| Crystal | Symmetry | Method | Result |
|---|---|---|---|
| Au₅Mn₂ | C2/m | r2SCAN | largest spin moment within a sphere 4.28 μB |
| Ni2In-type MnFeGe | P63/mmc | r2SCAN with spin–orbit coupling | magnetic anisotropy constant 0.67 MJ/m³; magnetic anisotropy energy 0.082 meV per magnetic atom; magnetic anisotropy field 0.99 T; magnetic hardness parameter 0.54; bound on the energy product 571 kJ/m³; spin magnetisation 1.69 T |
| C17H19N | P-1 | r2SCAN+rVV10 shifted to the HSE06 gap | onset of direct absorption at 1 per μm 4.97 eV; calculated onset above band gap 0.24 eV; onset of direct absorption at 10 per μm 5.66 eV; direct absorption at 589 nm 0.00 per μm; efficiency of an ideal solar cell 0.5 μm thick by direct absorption 0.0 % |
| UInNaCl₆ | P-31c | r2SCAN+U | formation energy -1.85 eV per atom |